First-principles data

| Formula | Symmetry | Functional | Magnetic moment [μB/atom] |
|---|---|---|---|
| trigonal Ir2Sr2Ba2O9 | P-3m1, trigonal | LDA | 0.24 |